DFT-PBEsol gives NbWC (space group P3m1) a calculated band gap of 0.00 eV.